Formula  System  Method  Average Born effective charge of Al perpendicular to the c axis [e]  Average Born effective charge of Al, ∥ c [e]  Average Born effective charge of Sc perpendicular to the c axis [e]  Average Born effective charge of Sc, ∥ c [e]  Average Born effective charge of Hf perpendicular to the c axis [e]  Average Born effective charge of Hf, ∥ c [e]
wurtzite Al0.67Sc0.33N with 8.33% Hf on the cation sublattice and 8.33% C on the anion sublattice  stress-free, one quasi-random Al28Sc16Hf4C4N44 cell  r2SCAN+rVV10  2.68  2.72  3.04  3.46  3.38  4.30